First-principles data

Q: What does r²SCAN give for TaSiNi<sub>12</sub>Ga<sub>2</sub> (I4/mmm)?
A: The formation energy is -0.3 eV/atom.

Q: What does PBEsol give for ordered In<sub>0.75</sub>Al<sub>0.25</sub>Sb (R-3m)?
A: The density of states within about 0.2 eV of the Fermi level is 0.587 states/eV per atom.

Task: estimate the PET-OMat-S (machine-learned potential) result for AlFe<sub>6</sub>Si (R-3m).
Answer: formation energy -0.3 eV/atom

Task: estimate the GAM result for ordered HgS<sub>0.2</sub>Te<sub>0.8</sub> (Imm2) (+1% (010) biaxial strain).
Answer: volume 38 Å³/atom

Q: What does HSE06 give for ScSiNO2 (Imma) (on the lattice of LuSiNO2)?
A: The computed smallest direct gap is 2.734 eV.

Q: What does MACE-MPA-0 (machine-learned potential) give for Li3Ag2Cu (Amm2) (-1% biaxial strain in the (001) plane)?
A: The energy relative to the unstrained cell is 0.671 meV/atom and the mean in-plane stress, positive in tension is -0.691 GPa.

Q: What does PBEsol give for Sc<sub>4</sub>P<sub>3</sub>S (Cmmm)?
A: The volume is 18 Å³/atom.

Task: estimate the WC result for LaLuSbBi (R3m).
Answer: density of states within about 0.2 eV of the Fermi level 0.166 states/eV per atom and mean Fermi velocity 6.155 10⁵ m/s

Task: estimate the MACE-MPA-0 (machine-learned potential) result for Ga<sub>2</sub>Cu<sub>2</sub>Eu (P4/nmm) (remark: without LO-TO splitting).
Answer: highest zone-center phonon 185 cm-1

Task: estimate the EAM (force field) result for Al<sub>2</sub>Cu<sub>5</sub>Ti<sub>3</sub> (P4/mmm).
Answer: shear modulus (Hill average) 31.62 GPa, Young's modulus (Hill average) 84.55 GPa, elastic constant C11 129.0 GPa, elastic constant C12 60.16 GPa, elastic constant C13 80.66 GPa and elastic constant C33 87.17 GPa

Q: What does MS2 give for VNaCsF<sub>2</sub>Br<sub>4</sub> (I-4m2)?
A: The largest spin moment on one atom is 0.949 μB.

Task: estimate the PBEsol result for Ag<sub>4</sub>Sr (I4/mmm) (+1.6% (100) biaxial strain).
Answer: volume 22 Å³/atom

Task: estimate the r²SCAN result for GaCa<sub>2</sub>AgTe<sub>4</sub> (I-42m).
Answer: density 4.268 g/cm³, mean distance to the nearest neighbour 2.775 Å, lattice constant a 6.638 Å, lattice constant c 13.57 Å and mean distance from the Ca site to its 4 nearest neighbours 3.046 Å

Task: estimate the HSE06+D3 result for Ar (Fm-3m) (under 4 GPa).
Answer: electron effective mass 0.48 m_e
Experimentally, Ar (solid, Fm-3m) at ambient pressure has an electron mass of 0.5 m_e (from Wannier series of Xe impurity, impurity exciton spectra).

Task: estimate the B3PW91 result for BP (P42/mnm).
Answer: computed band gap 1.7 eV
Experiment gives BP (adamantine, F-43m) a band gap of 2.0 eV (300 K).

Task: estimate the PBEsol result for Ga<sub>2</sub>PdCo<sub>2</sub>IrMn<sub>2</sub> (Fmm2).
Answer: computed band gap 0.0 eV

Task: estimate the r²SCAN+SOC result for SrYMg4Pt2 (Amm2).
Answer: density of states within about 0.2 eV of the Fermi level 0.540 states/eV per atom

Q: What does HLE16 give for KAg3ZnC6N6 (P312)?
A: The computed smallest direct gap is 4.441 eV.

Q: What does rVV10 give for Zn<sub>2</sub>MgCl<sub>6</sub> (C2/m) (-1.5% (001) biaxial strain)?
A: The electron effective mass is 0.40 m_e.

Task: estimate the PBEsol result for InMnGaCl6 (P312) (spins alternating (0001) planes).
Answer: volume 26 Å³/atom

Q: What does HSE06 give for chalcopyrite ZnGeP2 (I-42d) (-1.5% biaxial strain in the (110) plane)?
A: The lattice constant a is 5.453 Å, the lattice constant c is 10.58 Å, the density is 4.224 g/cm³, the mean distance to the nearest neighbour is 2.319 Å, the shortest distance from Ge to its first shell of neighbours is 2.308 Å and the longest distance from Ge to its first shell of neighbours is 2.321 Å.
Experiment gives unstrained ZnGeP2 (chalcopyrite, I-42d) a = 5.47, c = 10.73 Å and a density of 4.17 g/cm³.

Task: estimate the MN15-L result for CrVB<sub>2</sub> (C2/m).
Answer: density of states within about 0.4 eV of the Fermi level 0.516 states/eV per atom

Q: What does r²SCAN give for Cu<sub>2</sub>LaSrGe<sub>12</sub> (I4/mmm) (+0.5% (100) biaxial strain)?
A: The volume is 21 Å³/atom.

Q: What does HSE06 give for InNiRhMn (Pmmm)?
A: The computed band gap is 0.0 eV.